Task: estimate the PBEsol+SOC result for orthorhombic VTiO4 (space group Imm2).
Answer: net spin moment 0.16 μB/atom

Q: What does DFT-PBEsol give for PrIr2Ge2 (space group P4/nmm)?
A: The net spin moment is 0.41 μB/atom.

Task: estimate the DFT-HSE06 result for the (11-20) facet of trigonal Pd2Co3Fe (space group P3m1) (3.9 Å slab).
Answer: net spin moment 1.69 μB/atom

Task: estimate the HISS result for the (110) facet of tetragonal Fe5Ta4Sc (space group P4/mmm) (6.4 Å slab).
Answer: net spin moment 0.62 μB/atom

Q: What does DFT-PBEsol give for the (110) facet of tetragonal RhCrHf2 (space group P4/mmm) (6.8 Å slab)?
A: The net spin moment is 0.55 μB/atom.

Task: estimate the DFT-r2SCAN result for the (001) facet of monoclinic FeMgF4 (space group C2/c) (7.1 Å slab).
Answer: net spin moment 0.67 μB/atom

Task: estimate the DFT-PBEsol result for the (100) surface of YFe4Ge2 (space group P42/mnm) (3.6 Å film).
Answer: net spin moment 0.95 μB/atom

Task: estimate the DFT-r2SCAN result for the (010) facet of monoclinic MnCa5P4 (space group Cm) (6.1 Å slab) (remark: not the ground state).
Answer: net spin moment 0.43 μB/atom

Task: estimate the DFT-PBEsol result for orthorhombic Cu4AgNi3 (space group Pmm2).
Answer: net spin moment 0.05 μB/atom

Q: What does DFT-r2SCAN give for the (001) facet of cubic elemental iron (space group Fm-3m) (6.8 Å slab) (remark: doubtful)?
A: The net spin moment is 2.76 μB/atom.

Q: What does DFT-PBEsol give for the (001) facet of tetragonal Ni3Pd4TiGe4 (space group P-42m) (6.4 Å slab)?
A: The net spin moment is 0.00 μB/atom.

Q: What does DFT-PBEsol give for orthorhombic AlCo8Ti3 (space group Pmmm)?
A: The net spin moment is 0.09 μB/atom.

Q: What does DFT-HSE06 give for a (001) film of MoIrAl (about 11 Å thick ({10-10} on the underlying hexagonal axes), with Ru for the outermost Al)?
A: The net spin moment is 0.37 μB/atom.

Q: What does DFT-PBEsol give for a (110) film of TiMnRhGe (about 13 Å thick, with Si for the outermost Ge)?
A: The net spin moment is 0.20 μB/atom.

Q: What does r²SCAN+SOC give for orthorhombic calcium ferrate(IV) (space group Pnma)?
A: The net spin moment is 0.78 μB/atom.

Q: What does DFT-HSE06 give for perovskite gadolinium indate?
A: The net spin moment is 1.40 μB/atom.